Simulation summary

tetragonal Cs₂Sr₂BiAs in P4mm / HSE06 / calculated smallest valence-to-conduction band gap at the same k-point: 1.476 eV